Simulation summary

Compound & Case & Functional & Remark & Log10 of the uptake rate on W(110) over that on hydroxylated Si3N4 (150 °C) & Log10 of the uptake rate on W(110) over that on hydroxylated Si3N4 (250 °C) & Log10 of the uptake rate on W(110) over that on hydroxylated Si3N4 (350 °C) \\
\hline
pristine W(110) against a β-Si$_{3}$N$_{4}$(0001) surface carrying 6.0 OH and 6.0 NH groups per nm² & initial uptake of tetrakis(dimethylamido)hafnium after the inhibitor 3-hexyne (100 Pa; a layer with a one-molecule gap in each cell wherever it stays), precursor pressure of 10 Pa & transition-state theory on rev-vdW-DF2//r2SCAN+rVV10 (no better than guessing on published processes) & this method missed its lab check on sticking probabilities; first steps on ideal surfaces, not a film's selectivity; the slab has a lower form; this approach missed its lab check on selectivity; uptake on W(110) is rough & -10.4 & -10.5 & -10.2 \\